silicon(IV) selenide (space group P-3m1) by r2SCAN+rVV10 -> net magnetic moment 0.00 μB/atom